Calculated properties

Calculations on CaY₂Te₄ (P2/m, no. 10) with HSE06 with spin–orbit coupling yield a relaxation-time-normalized electrical conductivity of the undoped crystal at 600 K of 0.00056 ×10¹⁸ per Ω m s and a relaxation-time-normalized electrical conductivity of the undoped crystal at 900 K of 0.021 ×10¹⁸ per Ω m s.
With r2SCAN+rVV10, we obtain for ordered Mg₀.₅Hg₀.₅Te (P4̄m2, no. 115) a cell volume per atom of 34.0 Å^3/atom.